Computed values

Formula; Space group; Method; Heat of formation [eV atom⁻¹]
Nb3PdB6; #38; DFT-r2SCAN; -0.62
LiFeCl3; #70; r2SCAN+rVV10; -1.53
BaZnS2; #152; HSEsol; -1.61
EuWO2N; #123; DFT-r2SCAN; -2.12